First-principles data

formula	space group	case	functional	result	experiment
monoclinic HfTiO4	C2, monoclinic	F substitutional on O (F_O) (next to 1 Hf and 2 Ti), 5% F	PBEsol	calculated widest band gap in the vicinity of the Fermi level 2.772 eV; calculated E_gap (HOMO-LUMO) 0.000 eV	HfTiO4 (orthorhombic, Pbcn): optical gap 3.42 eV (nanostructure, nanocrystalline sputtered film, allowed indirect transition, optical transmission)
In2PAs	R3m	neutral P vacancy, 28-atom cell	r2SCANh	calculated widest band gap in the vicinity of the Fermi level 0.775 eV; calculated E_gap (HOMO-LUMO) 0.108 eV; maximum atom-resolved spin moment 0.076 Bohr magnetons	-
ZrSn3Se8	P-3m1	I substituting for Se (next to 3 Sn), 4.17% I	revTPSS	calculated widest band gap in the vicinity of the Fermi level 0.230 eV; calculated E_gap (HOMO-LUMO) 0.000 eV	-
orthorhombic SiGe	Pmma, orthorhombic	neutral Si-on-Ge antisite defect (Si_Ge), 32-atom cell	HSE06@PBE	calculated widest band gap in the vicinity of the Fermi level 0.920 eV; calculated E_gap (HOMO-LUMO) 0.920 eV	Si0.5Ge0.5 (alloy, amorphous): optical gap 1.45 eV (film, hydrogenated a-Si,Ge:H, about 50 at.% Ge, glow discharge, Tauc plot)
monoclinic TiSiO4	P2, monoclinic	Ga substitutional on Si (Ga_Si) (site 2 of 2), 1 in 6	PBE	calculated widest band gap in the vicinity of the Fermi level 3.739 eV; calculated E_gap (HOMO-LUMO) 0.000 eV	-
K2TaNbO6	P4/mmm	-	HSE06@PBE	calculated widest band gap in the vicinity of the Fermi level 3.494 eV; calculated E_gap (HOMO-LUMO) 3.494 eV	KTa0.5Nb0.5O3 (alloy): band gap 3.6 eV
GaAl2As2Sb	P3m1	-	r2SCAN+D3(BJ)	calculated widest band gap in the vicinity of the Fermi level 0.224 eV; calculated E_gap (HOMO-LUMO) 0.224 eV	-
rhombohedral AlVC2	R3m, rhombohedral	neutral H interstitial defect (H_i), 28-atom cell	PBE	calculated widest band gap in the vicinity of the Fermi level 0.931 eV; calculated E_gap (HOMO-LUMO) 0.000 eV	-